Simulation summary

Formula & Symmetry & Functional & Result \\
\hline
Tl3InCr2Se6 & C2/m & r2SCAN+rVV10 & Cr NQCC (absolute value) 2.38 MHz; highest Cr NQR frequency 1.23 MHz \\
RbErS2 & R-3m & r2SCAN+rVV10 & n(Rb 4p) per atom summed over filled states 6.0; mean energy of the filled rubidium 4p states measured from the valence band edge -10.21 eV; n(Er 5d) per atom summed over filled states 1.8; n(S 3p) per atom summed over filled states 4.9; mean energy of the filled sulfur 3p states measured from the valence band edge -1.50 eV \\
Pb2PtNpO6 & C2/m & r2SCAN shifted to the HSE06 gap & theoretical E_onset − Eg 0.42 eV; direct absorption onset at α = 10 μm⁻¹ 2.93 eV; absorption coefficient at 589 nm from direct transitions 0.00 per μm; ideal solar cell efficiency η (thickness L = 0.5 μm, direct absorption) 11.3 % \\
NaLi2CuF6 & R3 & DFT (r2SCAN) & onset of opposite-spin states below the top of the valence band 0.37 eV; opposite-spin conduction band edge above the CBM 5.73 eV \\